Computed values

- hydroxylated MgO(111) with 13.1 bridging OH groups nm⁻², reaction O-H* + TiCl4 → O-TiCl3* + HCl (first ligand exchange), surface supercell of 0.91 nm²: r²SCAN+rVV10 zero-point correction to the adsorption energy before reaction 0.05 eV, zero-point correction to the reaction energy (from the separated reactants to the separated products) -0.10 eV